When the gas-phase ion-pair formation e⁻ + BCl2(dmae) → BCl2⁻ + dmae⁺ (rearranged) + e⁻ (dmae: 2-dimethylaminoethoxo) is calculated with ωB97M-V//ωB97X-D3(BJ) (remark: not checked against measurements), the thermodynamic threshold (T = 0 K) is 9.86 eV.